With r2SCAN+D3(BJ), we obtain for a sheet of YBiO2I2 (P4mm) (1 layer) a cleavage energy of 0.3 J/m². With HSE06+D3, we obtain for a freestanding sheet of BaSe2O5 (C2/c) (2 monolayers) a cleavage energy of 0.3 J/m².